DFT results

Q: What does rev-vdW-DF2 give for diffusion of the Si self-interstitial along the coincidence interface of C54 TiSi2(001) with two sheets of graphene (matched at 1:4 surface cells, rotated by 0.1°, graphene strained by -2.8% and -3.4%, with a the shortest axis and c the longest) (remark: the same calculation in r2SCAN missed its lab check; an idealized interface)?
A: The energy change on moving the defect from bulk TiSi$_2$ to the boundary (negative if energetically favourable) is -1.66 eV.

Task: estimate the GGA-PBEsol result for diffusion of the Si self-interstitial along the coherent interface of C54 TiSi2(001) with O-terminated α-quartz SiO2(0001) (matched at 1:1 surface cells, rotated by 0.1°, SiO2 strained by -2.9% and -3.4%, with a the shortest axis and c the longest) (remark: the same calculation in r2SCAN missed its lab check; an idealized interface; metastable, as the host can rebuild around the defect).
Answer: energy change on moving the defect from bulk TiSi$_2$ to the boundary (negative if energetically favourable) -1.63 eV